{"compound": "potassium titanium fluoride (KTi₂F₇)", "space_group": "Cmmm", "method": "r2SCAN+rVV10", "density of electronic states g(E) within roughly 0.2 eV on either side of the Fermi level [states/eV per atom]": 0.289, "spin polarisation in the vicinity of the Fermi level [%]": 100, "max. atomic spin moment m_s [μ_B]": 0.802}
{"compound": "NiAu₂CuSn₄ intermetallic", "space_group": "C2/m", "method": "PBEsol", "density of electronic states g(E) within roughly 0.2 eV on either side of the Fermi level [states/eV per atom]": 0.345}
{"compound": "SbSO", "space_group": "I4/mmm", "system": "at 4 GPa", "method": "MGGAC", "density of electronic states g(E) within roughly 0.2 eV on either side of the Fermi level [states/eV per atom]": 0.065}
{"compound": "PdCo₄ intermetallic", "space_group": "I4/m", "method": "r2SCAN", "density of electronic states g(E) within roughly 0.2 eV on either side of the Fermi level [states/eV per atom]": 0.886, "spin polarisation in the vicinity of the Fermi level [%]": -71.21, "max. atomic spin moment m_s [μ_B]": 1.919}
{"compound": "Pt₂NiAl₃ intermetallic", "space_group": "P4̄m2", "system": "at 16 GPa", "method": "r2SCAN", "density of electronic states g(E) within roughly 0.2 eV on either side of the Fermi level [states/eV per atom]": 0.439}
{"compound": "cobalt platinum ruthenium silicide (CoPtRu₂Si₅)", "space_group": "P3m1", "method": "vdW-DF-cx", "density of electronic states g(E) within roughly 0.2 eV on either side of the Fermi level [states/eV per atom]": 0.434}
{"compound": "UFeGa₅ intermetallic", "space_group": "P4/mmm", "method": "r2SCAN", "density of electronic states g(E) within roughly 0.2 eV on either side of the Fermi level [states/eV per atom]": 0.790, "spin polarisation in the vicinity of the Fermi level [%]": -35.87, "max. atomic spin moment m_s [μ_B]": 1.124}
{"compound": "Hf2Ag", "space_group": "Cmmm", "method": "r2SCAN", "density of electronic states g(E) within roughly 0.2 eV on either side of the Fermi level [states/eV per atom]": 1.183, "Hill shear modulus [GPa]": 30.20, "aggregate Young's modulus Y (VRH) [GPa]": 83.30, "ν_VRH": 0.379, "aggregate compressional wave velocity V_P [km s⁻¹]": 3.479, "S-wave velocity of the polycrystalline material [km s⁻¹]": 1.535}